DFT results

Sc2HfSe4 (space group Cmmm)
functional: HSE06
computed E_gap: 0.00 eV